Ti4Pd4Zn(001) [I4/mmm] (5.7 Å film) was studied in DFT-r2SCAN, where its specific surface energy equals 1.92 J/m².

Within HISS, the (11-20) surface of GaAl4AsSb4 [R3m] (6.4 Å film) (remark: doubtful: it includes the strain energy of another functional's geometry) is found to have a specific surface energy of 0.70 J/m².

Fr2AgAuCl6(100) [I4/mmm] (14.5 Å film) was studied in DFT-HSE06, where its specific surface energy equals 0.09 J/m².

Within DFT-PBEsol, HfTa3WC5(110) [I4mm] (8.9 Å film) is found to have a specific surface energy of 1.66 J/m².